Y3Pt4In4 (space group Immm) by r²SCAN → formation energy from the elements -0.99 eV atom⁻¹
SrMg2MoN4 (space group Pmn21) by r2SCAN+SOC → valence-band spin splitting Δ_v 0.00 meV, magnitude of the conduction-band spin splitting 0.00 meV
Ag2HfAs2O6 (space group C2/m) by r2SCAN shifted to the HSE06 gap → direct absorption onset at α = 1 μm⁻¹ 3.91 eV, theoretical absorption onset relative to the band gap 0.87 eV, direct absorption onset at α = 10 μm⁻¹ 4.38 eV, direct optical absorption coefficient α at λ = 589 nm 0.00 per μm, ideal solar cell efficiency η (thickness L = 0.5 μm, direct absorption) 0.1 %
CsAgPuCl5 (space group C2/c) by r2SCAN+rVV10 → electron DOS effective mass 9.2 m0, effective density of states in the conduction band at 300 K 7e+20 cm^-3, gap to the next-higher conduction band in the same spin channel 0.00 eV, exchange splitting between the conduction band minima of the two spin channels 1.61 eV, m_h* (DOS) 17 m0, 300 K effective density of valence-band states N_V 1.8e+21 cm^-3
Zr2Si (dizirconium silicide) (space group I4/mcm) by r²SCAN → elastic stiffness constant C11 240 GPa, elastic stiffness constant C12 74.0 GPa, elastic stiffness constant C13 77.7 GPa, elastic stiffness constant C33 247 GPa, elastic stiffness constant C44 116 GPa, elastic stiffness constant C66 84.2 GPa
Ca2CrO4 (space group Pna21) by r2SCAN+U shifted to the HSE06 gap → direct absorption onset at α = 1 μm⁻¹ 3.71 eV, theoretical absorption onset relative to the band gap 0.24 eV, direct absorption onset at α = 10 μm⁻¹ 4.07 eV, direct optical absorption coefficient α at λ = 589 nm 0.00 per μm, ideal solar cell efficiency η (thickness L = 0.5 μm, direct absorption) 0.5 %
C36 TiCr2 (space group P63/mmc) by r²SCAN → elastic stiffness constant C11 327 GPa, elastic stiffness constant C12 157 GPa, elastic stiffness constant C13 155 GPa, elastic stiffness constant C33 321 GPa, elastic stiffness constant C44 66.2 GPa
NaCmF4 (space group P3) by r²SCAN → mean Bader atomic volume of sodium 8.5 Å3, ⟨V_Bader⟩(Cm) 15.7 Å3, mean Bader atomic volume of fluorine 13.6 Å3